Calculated properties

Crystal, System, Method, Remark, "Energy change from the stoichiometric interface, relative to N2 and O2 at 0 K, uncorrected [eV per N replaced]"
a shorted capacitor of wurtzite AlN (0001) between Pt(111) electrodes, "8 cation planes thick, fcc Pt strained to fit the film, abrupt single-domain model, with 1/3 N removed and 1/3 O added for each outermost cation at its top interface, polarized away from the top interface", LDA on r2SCAN+rVV10 geometries, not checked against measurements; an electrode reconstructed; an electrode reconstructed in the reference capacitor; includes any change in the interface's reconstruction, -3.48